(111) surface of silicon with every outermost atom terminated by a single hydrogen atom, etch step (*Si)3Si• + PF5(g) → (*Si)3SiF + PF4(g) (the dangling bond taking F from PF5), 1.15 nm² surface cell
functional: transition-state theory on HSE06-D3(BJ)//r2SCAN+rVV10 with a ωB97M-V cluster correction
remark: r2SCAN+rVV10 missed its lab check on barriers; semilocal DFT tends to lower or remove radicals' barriers
base-10 logarithm of the reaction rate in s⁻¹ per unoccupied site, starting from the gaseous reactant at 1 Torr and 25 °C: -14.1
base-10 logarithm of the reaction rate in s⁻¹ per unoccupied site, starting from the gaseous reactant at 1 Torr and 250 °C: -6.9
base-10 logarithm of the reaction rate in s⁻¹ per unoccupied site, starting from the gaseous reactant at 1 Torr and 600 °C: -2.8
log10 of the rate constant in s⁻¹ for passage from the adsorbed state through the TS at 25 °C: -6.5
log10 of the rate constant in s⁻¹ for passage from the adsorbed state through the TS at 250 °C: 1.8

OH-terminated α-quartz SiO2(0001) (9.7 geminal silanols/nm²), etch step (*O)2SiF2 + H2O(g) → (*O)SiF2(OH) + *OH (H2O breaking the Si-O back bond), 1.44 nm² surface cell
functional: transition-state theory on ωB97M-V//r2SCAN+rVV10 with a CCSD(T) cluster correction
remark: r2SCAN+rVV10 missed its lab check on barriers
log10 of the rate per vacant site in s⁻¹ for barrier crossing from the gas phase, 1 Torr and 250 °C: -7.0
log10 of the rate per vacant site in s⁻¹ for barrier crossing from the gas phase, 1 Torr and 600 °C: -3.4
lg(k/s⁻¹) at 25 °C, reactant already adsorbed: -14.0
lg(k/s⁻¹) at 250 °C, reactant already adsorbed: -3.1
lg(k/s⁻¹) at 600 °C, reactant already adsorbed: 2.7